{"formula": "bare (0001)-oriented β-Si₃N₄ surface", "case": "surface Si atom (bonded to 3 N, and to C of the adsorbate; 0.2 Å below the adsorbate-free surface's top heavy atom) beside intact adsorbed Pt(MeCp)Me3, θ = 0.67 nm⁻²", "xc": "r2SCAN ΔSCF on r2SCAN+rVV10 geometries", "remark": "its lab check passed, but had no case like this; the surface is metastable, as it has a lower form; partly dissociated, with a bond stretched by over 18%; at best metastable, as a reacted form is lower", "binding energy E_b of the silicon 2p3/2 level with respect to the vacuum level of the surface without adsorbates (calibrated to one measured line) [eV]": 106.49, "Si 2p3/2 core-level shift with respect to the substrate line [eV]": -0.32, "initial-state contribution to the Si 2p3/2 core-level shift relative to the substrate peak [eV]": -0.15, "Si 2p3/2 XPS shift due to final-state effects, measured from the substrate's own peak [eV]": -0.17}